{"formula": "TiAl2I6Br2", "sg": "C2/m", "xc": "r2SCAN+U+rVV10", "dNN(Al–Br) [Å]": 2.35, "dNN(Al–I) [Å]": 2.50, "dNN(Ti–Br) [Å]": 2.75}
{"formula": "La11Cu4Si6", "sg": "C2/m", "xc": "r2SCAN meta-GGA", "NN Cu–Cu separation [Å]": 2.52, "dNN(Cu–Si) [Å]": 2.56, "dNN(La–Cu) [Å]": 2.98, "dNN(La–Si) [Å]": 3.14}
{"formula": "Rb8Pt3O8 (rubidium platinum oxide)", "sg": "C2/m", "xc": "r2SCAN+rVV10", "dNN(Pt–O) [Å]": 1.84, "dNN(Rb–O) [Å]": 2.74}
{"formula": "TlCuSO5H", "sg": "P2_1/m", "xc": "r2SCAN+U+rVV10", "dNN(H–O) [Å]": 0.97, "dNN(S–O) [Å]": 1.46, "dNN(Cu–O) [Å]": 1.90, "dNN(Tl–O) [Å]": 2.56}
{"formula": "Na2Tl2P2S6", "sg": "C2/m", "xc": "r2SCAN+rVV10", "dNN(P–S) [Å]": 2.02, "dNN(Na–S) [Å]": 2.83, "dNN(Tl–S) [Å]": 3.15}
{"formula": "Nb5VMo6 intermetallic", "sg": "Immm", "xc": "r2SCAN meta-GGA", "dNN(Nb–Mo) [Å]": 2.73, "dNN(V–Mo) [Å]": 2.74}
{"formula": "CaLa2BiO6 (calcium lanthanum bismuth oxide)", "sg": "R3", "xc": "r2SCAN meta-GGA", "dNN(Bi–O) [Å]": 2.25, "dNN(Ca–O) [Å]": 2.32, "dNN(La–O) [Å]": 2.39}
{"formula": "TiTa2V2B6 (titanium tantalum vanadium boride)", "sg": "Cmmm", "xc": "r2SCAN meta-GGA", "NN B–B separation [Å]": 1.75, "dNN(V–B) [Å]": 2.30, "dNN(Ta–B) [Å]": 2.34, "dNN(Ti–B) [Å]": 2.37}
{"formula": "ScTiIr intermetallic", "sg": "Pnma", "xc": "r2SCAN meta-GGA", "dNN(Ti–Ir) [Å]": 2.47, "dNN(Sc–Ir) [Å]": 2.72}
{"formula": "RbLiCdS2 (rubidium lithium cadmium sulfide)", "sg": "I-4m2", "xc": "r2SCAN+rVV10", "dNN(Cd–S) [Å]": 2.54, "dNN(Li–S) [Å]": 2.54, "dNN(Rb–S) [Å]": 3.55}
{"formula": "Li3InF6 (lithium indium fluoride)", "sg": "P2_1/c", "xc": "r2SCAN meta-GGA", "dNN(Li–F) [Å]": 1.90, "dNN(In–F) [Å]": 2.07}
{"formula": "Ca3Pd4Al2 intermetallic", "sg": "C2/m", "xc": "r2SCAN meta-GGA", "dNN(Pd–Al) [Å]": 2.50, "dNN(Ca–Pd) [Å]": 2.95}
{"formula": "V2RuPt intermetallic", "sg": "C2/m", "xc": "r2SCAN meta-GGA", "NN V–V separation [Å]": 2.35, "dNN(V–Ru) [Å]": 2.60, "dNN(V–Pt) [Å]": 2.64}
{"formula": "Mg2Pd9Pt intermetallic", "sg": "P4/mmm", "xc": "r2SCAN meta-GGA", "dNN(Mg–Pd) [Å]": 2.76, "NN Pd–Pd separation [Å]": 2.76, "dNN(Pd–Pt) [Å]": 2.76}
{"formula": "Sc2MnNiGa4 intermetallic", "sg": "Amm2", "xc": "r2SCAN meta-GGA", "NN Ga–Ga separation [Å]": 2.46, "dNN(Ni–Ga) [Å]": 2.47, "dNN(Mn–Ga) [Å]": 2.52, "dNN(Sc–Ni) [Å]": 2.77, "dNN(Sc–Mn) [Å]": 2.79}
{"formula": "rubidium hydroxide", "sg": "Cmc2_1", "xc": "r2SCAN meta-GGA", "dNN(O–H) [Å]": 0.97, "dNN(Rb–O) [Å]": 2.84}